| formula | symmetry | system | theory | distance from C to In (the 5th nearest In among the neighbors of C and of its starting site) [Å] |
|---|---|---|---|---|
| bixbyite In2O3 | Ia-3 | C on O's site, charge +4, C relaxed off the site, like an interstitial beside a vacancy | DFT (PBEsol) | 4.58 |